Pb3SI3Br (space group #11)
functional: r²SCAN+rVV10
Bader partial charge averaged over Pb sites: 1.07 e
Bader partial charge averaged over S sites: -0.96 e
Bader partial charge averaged over I sites: -0.53 e
Bader partial charge averaged over Br sites: -0.65 e

In2Ag15La2 (space group #166)
functional: r²SCAN
per-atom electron population of the occupied In(5s) states: 1.4
indium 5s band centre (filled states only, Fermi level at zero): -5.45 eV
per-atom electron population of the occupied In(5p) states: 2.5
indium 5p band centre (filled states only, Fermi level at zero): -2.99 eV

RuMgCl6 (space group #162)
functional: r²SCAN+rVV10
conduction-band effective mass: 5.10 mₑ

InCoY (space group #12)
functional: r²SCAN
elastic constant C11: 112 GPa
elastic constant C12: 76.4 GPa
elastic constant C13: 42.4 GPa
elastic constant C22: 101 GPa
elastic constant C23: 65.6 GPa
elastic constant C33: 124 GPa

C2H8INS (space group #14)
functional: r²SCAN+rVV10
unsigned quadrupole coupling constant (QCC) of S: 39.3 MHz
highest pure quadrupole resonance frequency of sulfur: 21.1 MHz
electric field gradient Vzz at I: 7.99 ×10²¹ V/m²
asymmetry parameter η of the I EFG tensor: 0.80
unsigned quadrupole coupling constant (QCC) of I: 133 MHz
highest pure quadrupole resonance frequency of iodine: 36.3 MHz

Sn3Pu4O4 (space group #139)
functional: r²SCAN
ΔEf: -2.28 eV atom⁻¹

Y5AuIn4 (space group P4/mmm)
functional: r²SCAN
average QTAIM atomic volume of Y: 18.0 Å^3
average QTAIM atomic volume of Au: 30.6 Å^3
average QTAIM atomic volume of In: 34.5 Å^3

CuFeI2Cl2 (space group P1)
functional: r²SCAN+U+rVV10
volume per atom: 29.8 Å³ per atom